Simulation summary

ZrZnInAl (space group Pmmm) (element: Zr) was studied in PBEsol, harmonic, where its PBEsol rms displacement of Zr along one axis at 298 K equals 0.065 Å.